DFT results

| Crystal | Space group | Case | Theory | Remark | Result |
|---|---|---|---|---|---|
| α-cristobalite SiO2(101) with 4.9 single silanols per nm² | - | band of the Si-O stretch of OH bonded to Si (mixed with the bend of OH bonded to Si; motion of the slab's own bonds; the lower in wavenumber of 2 such; 2 modes per cell) at the reacting site after the step Ru(chd)(CO)3 → Ru(chd)(CO)2* + CO (chd = 1,3-cyclohexadiene), 1.6 nm² cell | r2SCAN+rVV10 | the product may have lower forms | ⟨d⟩ of the stretching bonds 1.628 Å; longitudinal interatomic force constant (Cartesian IFC) of the bond 26.6 eV/Å²; assigned motion's contribution to the vibrational band 53 % |
| Mo_6/h-La₂O₃(0001) (bare) | - | unreacted adsorbed state | r2SCAN+rVV10 | this method missed its lab check; the flat form isn't level | energy of the heaped or upright form relative to the flat-lying form -0.51 eV |
| amorphous oxide of In and Ga in the atomic ratio 2:1 | - | Ga atom (bonded to 4 O; to 5 O without the defect; 3.64 Å from the defect) at an O vacancy (charge +2; the missing O was bonded to 4 In; nearest metals In at 2.1 Å, In at 2.2 Å, In at 2.4 Å, In at 2.7 Å and In at 3.2 Å) | r2SCAN meta-GGA | not checked against measurements; a learned potential made the glass; without the cell's charged background, about 0.2 eV higher per unit of positive charge; with the core hole its sign may differ | initial-state Ga 1s core-level shift (CLS) from the mean Ga binding energy in the defect-free film 0.31 eV; ΔE_B(Ga 1s, initial state) with respect to the same site in the defect-free cell 0.32 eV |
| additional O atom in a-W₃₉Si₂₃N₃₈ | - | in one cell, at the highest saddle of the easiest endless path, with nearby atoms Si 1.70, Si 1.76, Si 1.83, W 2.42 Å away, without zero-point energy | r2SCAN meta-GGA | not checked against measurements; a cell of the glass isn't fully settled; the settled glass's own saddles weren't calculated, which makes the barrier unsure; a lower path may have been missed; for H in metallic glasses such barriers are mostly above the measured ones; a learned potential made the glass | energy barrier to permeation per permeating atom measured from gas-phase O₂ (S = 1) -0.18 eV |
| amorphous oxide of In and Ga in the atomic ratio 1:2 | - | Ga atom (bonded to 5 O; 3.28 Å from the defect) at an O vacancy holding one H (charge -1; as H on metal; the missing O was bonded to 3 Ga; nearest metals Ga at 1.9 Å, Ga at 2.1 Å, Ga at 2.4 Å, Ga at 2.7 Å and Ga at 3.4 Å) | r2SCAN meta-GGA | not checked against measurements; a learned potential made the glass; it may ionize in a larger cell; metals trap two of the electrons, and in HSE06 such forms are almost never as stable as charge +1; without the cell's charged background, about 0.2 eV higher per unit of positive charge; with the core hole its sign may differ | initial-state Ga 1s core-level shift (CLS) from the mean Ga binding energy in the defect-free film 0.11 eV; ΔE_B(Ga 1s, initial state) with respect to the same site in the defect-free cell 0.00 eV |
| Os2Al3 | I4/mmm | free-standing 0.67 nm thick (101) film, 11 atomic layers, both faces Al-terminated and cut 0.59 Å above the next Al layer | RPBE on rescaled r2SCAN geometries | - | N(E_F) 0.561 states/(eV atom) |
| Al8SbAs7 | F-43m | O on As's site, an ordered alloy, on the 24g site with 4 Al neighbours at a mean 2.47 Å, with the pure elements as reservoirs | HSE06 hybrid DFT | not checked against measurements | defect formation enthalpy with the Fermi energy at midgap -1.34 eV; lowest-formation-energy charge state at midgap 1 e; formation energy at the VBM for charge state +1 -2.17 eV; formation energy at the VBM for charge state -1 -0.16 eV |
| BN (boron nitride) | F-43m | substitutional Co impurity at the B site, charge +1, spin 1/2, about Cs symmetry, nucleus: N with 3 B at 1.52 to 1.57 Å and 1 Co at 1.74 Å, 1.74 Å from the atom with the most spin | HSE06 hybrid DFT | - | ¹⁴N isotropic hyperfine coupling constant 8.66 MHz; ¹⁴N anisotropic hyperfine constant b (A∥ = a + 2b) 6.77 MHz; ¹⁴N quadrupole coupling constant e²qQ/h -0.76 MHz; asymmetry parameter of the electric-field-gradient (EFG) tensor 0.86; atomic spin population (Voronoi partitioning) 0.088 electrons; l = 0 projected spin population in the atom's PAW sphere 0.004 electrons |
| aqueous Sn(OH)₃-OSn(OH)₃ + H₃PO₄ reaction (Sn–O cleavage, SnO₂ cluster model) | - | 2 additional explicit waters, etchant concentration 1 mol/L, via initial coordination of the entering group to the metal | PBE0-D3(BJ)/SMD//B3LYP-D4 | this method missed its lab check; includes the metal's uptake of water; the metal may hold too few waters; forms with a further bridge, which can be much lower, were left out | Gibbs energy change ΔG for forming the prereaction complex from the separated reactants at 25 °C -57.6 kJ/mol; relative Gibbs energy of TS1 (Sn-O bond forming and H transfer, 25 °C, separated reactants taken as zero) -42.4 kJ/mol; free-energy difference at 25 °C (first intermediate, with the bond intact and a non-water entering group attached to the metal, minus separated reactants) -88.8 kJ/mol; Gibbs free energy change at 25 °C from the separated reactants to the second intermediate, with the bond intact and a new non-water ligand on the metal center -102.4 kJ/mol; Gibbs free energy of the product complex relative to the separated reactants at 25 °C -63.9 kJ/mol |
| o-hafnium(IV) oxide | Pca2₁ | complex of a H interstitial defect and a substitutional Ti impurity at the Hf site, charge +2, spin 1/2, about C1 symmetry, nucleus: O with 3 Hf at 2.06 to 2.17 Å, 2.77 Å from the atom with the most spin | HSE06 hybrid DFT | the electron may be partly the host's own | p-orbital spin population in the atom's PAW sphere 0.021 electrons |
| second transition state for Al–O bond cleavage in AlCl₂(H₂O)-OAl(OH)₂(H₂O) (Al₂O₃ cluster model) by HCl in aqueous solution | - | 3 further explicit waters, etchant at 1 mol/L, its parts already together, a path on which the metal first binds the new group; at this point: Al-O breaks | B3LYP-D4/C-PCM | - | Al(central)–O(leaving) bond length 3.024 Å; abs(ν_imag) 67 cm⁻¹ |
| initially bare cubic TaN(100), then modified (added O: 5.2 per nm²) | - | recoil ejection of N from the surface, kick along the outward normal to the N atom, which has 3 N-Ta bonds to the surface and lies 0.81 Å below the highest atom, 0.77 nm² cell at 0 K | r2SCAN meta-GGA | not checked against measurements; r2SCAN probably overstates the slab's magnetism | energy to remove a neutral N atom to infinity without relaxation 8.06 eV |
| Ge(100)-(2×1), with one H on each dimer atom | - | reaction Ge-H* + SiCl4 → Ge-Cl* + SiHCl3 (ligand's swap with surface hydrogen), 1.28 nm² cell | transition-state theory on HSE06-D3(BJ)//r2SCAN+rVV10 | not checked against measurements | log₁₀ of the rate of crossing the barrier from the gas, per free site, in s⁻¹, at p = 1 Torr and T = 100 °C -12.1; log₁₀ of the rate of crossing the barrier from the gas, per free site, in s⁻¹, at p = 1 Torr and T = 200 °C -9.2; log₁₀ of the rate of crossing the barrier from the gas, per free site, in s⁻¹, at p = 1 Torr and T = 300 °C -7.3; log₁₀ of the rate of crossing the barrier from the gas, per free site, in s⁻¹, at p = 1 Torr and T = 400 °C -5.9; common logarithm of the rate constant in s⁻¹ for the adsorbed reactant to cross the barrier at 100 °C -7.2; common logarithm of the rate constant in s⁻¹ for the adsorbed reactant to cross the barrier at 200 °C -3.1 |
| Al₃InAs₄ | P-43m | Cl interstitial defect, ordered phase of the alloy, optimal growth conditions for incorporation, Cl chemical potential -1.96 eV relative to its elemental reference | r2SCAN with HSE06 band edges | a lower state may be missing; not checked against measurements | formation energy at the VBM for charge state +1 2.37 eV; formation energy at the VBM for charge state 0 3.63 eV; formation energy at the VBM for charge state -1 4.28 eV; defect formation enthalpy with the Fermi energy at midgap 3.21 eV |
| non-crystalline In–Ga–Zn oxide with [In]:[Ga]:[Zn] = 1:2:1 | - | Zn atom (bonded to 3 O and 1 H; to 4 O without the defect; 2.21 Å from the defect) at interstitial H (charge -1; as H on metal; nearest metals Ga at 1.6 Å, Zn at 2.2 Å, Zn at 2.6 Å, Ga at 3.1 Å and Ga at 3.2 Å) | LAK on r2SCAN geometries | such values missed their lab check; a learned potential made the glass; usually not the lowest form at this charge; includes a lasting rearrangement of the glass | ⁶⁷Zn quadrupolar coupling constant C_Q 38.4 MHz |
| H elimination from adsorbed SiH₂Cl₂ to adsorbed SiHCl₂ on Si-terminated IrSi(011) (lattice axes b < a < c) carrying 7.6 preadsorbed Si/nm² | - | supercell area of 1.57 nm² | RPBE//rev-vdW-DF2 | - | E_TS relative to the gas-phase reactant 0.54 eV; change in apparent activation energy relative to the clean surface, both measured from the gas phase 0.17 eV |
| beta-gallium sesquioxide | - | complex of a substitutional Li impurity at the Ga site and a substitutional Fe impurity at the Ga site, charge 0, spin 5/2, on the Ga site with 4 O at a mean 1.84 Å and the Ga site with 6 O at a mean 2.00 Å, about C1 symmetry, nucleus: Li with 4 O at 1.81 to 2.00 Å, part of the defect, 3.27 Å from the atom with the most spin | DD-PBE0 on HSE06 geometries | - | a_iso(⁷Li) -0.27 MHz; dipolar HFCC A_dip of ⁷Li (A∥ = A_iso + 2A_dip) -0.67 MHz; quadrupole coupling constant χ(⁷Li) 0.17 MHz; atomic spin population (Voronoi partitioning) 0.000 electrons |
| BaZrO₃ (barium zirconium oxide) | Pm-3m | cleavage along the (110) plane, Pm-3m perovskite, cleavage through an atomic plane with its atoms shared between the two fracture surfaces, O termination on both | r2SCAN meta-GGA | this cut was chosen for its relaxed work, and a flat one may break fewer bonds | cohesive stress at a rigid separation of 0.15 Å 14.5 GPa; cohesive stress at a rigid separation of 0.3 Å 23.1 GPa; cohesive stress at a rigid separation of 0.45 Å 27.4 GPa; cohesive stress at a rigid separation of 0.6 Å 28.7 GPa; cohesive stress at a rigid separation of 0.8 Å 27.6 GPa; cohesive stress at a rigid separation of 1.05 Å 23.8 GPa |
| surface-hydroxylated anatase TiO₂(001) (4.7 OH_t/nm²) | - | Br atom (in Br3Ti; bonded to Ti; accepting an H bond from O) of the adsorbed product of the step O-H* + TiBr4 → O-TiBr3* + HBr, surface coverage 0.78 nm⁻² | r2SCAN+rVV10 | the real surface's full reconstruction is left out; the product may have lower forms | internuclear distance of the bromine-titanium bond 2.36 Å; H···A contact length of the accepted hydrogen bond (D = O) 2.49 Å; height h above the top non-H atom of the adsorbate-free slab 2.4 Å |
| Si(111) fully capped with H on top Si sites, 5.2 nm⁻² of which have been exchanged for Cl | - | one impact of a neutral 50 eV Ar atom, 0° off-normal, 0 K slab, initial line of flight 1.16 Å from Cl (2.0 Å above z = 0) and 1.16 Å from Si (0.1 Å below), depth z positive into the slab from the outermost host atom | r2SCAN molecular dynamics | one trajectory, not a mean | increase in potential energy at t = 484.4 fs 26.25 eV; increase in potential energy at t = 525.1 fs 25.39 eV |
| Ir interstitial in a-LaAlO₃ | - | in the +2 charge state, mean over the most stable site of each cell | r2SCAN meta-GGA | this method missed its lab check; a learned potential made the glass | first-neighbour distance of the Ir atom 1.94 Å |
| InGaZnO₄ (indium gallium zinc oxide) | P2/m | complex of a substitutional Li impurity at the Zn site and a Ga-on-Zn antisite, Ga and Zn ordered in rows, charge +1, spin 1/2, about C1 symmetry, nucleus: Ga with 5 O at 1.87 to 2.12 Å, 1.92 Å from the atom with the most spin | PBEsol on HSE06 geometries | the sign means little, as η is near 1 | nuclear quadrupole coupling constant (NQCC) of gallium-69 6.64 MHz |
| gas-phase protolysis RuCp2 + CH3CH2OH → Ru(CH3CH2O)Cp + CpH | - | - | PBE0-D3(BJ)//ωB97X-D3(BJ) | the same calculation in ωB97M-V missed its lab check on transition metals' reaction enthalpies | molar reaction enthalpy Δ_rH at T = 298 K 252.5 kJ/mol |
| CH₂C(N)NC on the mixed aluminum/ruthenium-terminated RuAl (110) surface | - | - | rev-vdW-DF2 | - | r(C–H) within the adsorbate 1.09 Å |